Simulation summary

the overall ALD reaction Mo(PF3)6(g) + 9 CH3OH(g) → Mo(s) + 9 CO(g) + 6 PH3(g) + 18 HF(g) was studied in optB88-vdW//rev-vdW-DF2 (remark: this method missed its lab check, putting depositions too far uphill), where its electronic reaction energy equals 25.73 eV, its reaction free energy with each gas at 1 bar (200 °C) equals 6.74 eV, its reaction free energy with each gas at 1 bar (300 °C) equals 3.38 eV and its reaction free energy with each gas at 1 bar (400 °C) equals 0.02 eV.

the reaction 3 Mo(PF3)6(g) + SiH3CH3(g) → Mo3Si(s) + 18 PF3(g) + H2(g) + CH4(g) was studied in RPBE//rev-vdW-DF2 (remark: this method missed its lab check, putting depositions too far uphill), where its electronic reaction energy equals 3.97 eV, its reaction free energy with each gas at 1 bar (200 °C) equals -9.63 eV, its reaction free energy with each gas at 1 bar (300 °C) equals -12.19 eV and its reaction free energy with each gas at 1 bar (400 °C) equals -14.71 eV.